Simulation summary

Calculations on LiSc2Te3 (Immm) with r2SCAN+rVV10 yield a 450 nm reflectance of 36 %, a 550 nm reflectance of 30 %, a 633 nm reflectance of 27 % and a 650 nm reflectance of 26 %.
Calculations on GaNbPd2 (P4/mmm, no. 123) with r²SCAN yield a 450 nm reflectance of 44 %, a 550 nm reflectance of 50 %, a 633 nm reflectance of 59 % and a 650 nm reflectance of 61 %.
With r²SCAN, we obtain for Ga2AuY2 (C2/m, no. 12) a 450 nm reflectance of 40 %, a 550 nm reflectance of 45 %, a 633 nm reflectance of 53 % and a 650 nm reflectance of 54 %.
Calculations on Ga3Rh2Y (P6/mmm, no. 191) with r²SCAN yield a 450 nm reflectance of 38 %, a 550 nm reflectance of 43 %, a 633 nm reflectance of 42 % and a 650 nm reflectance of 46 %.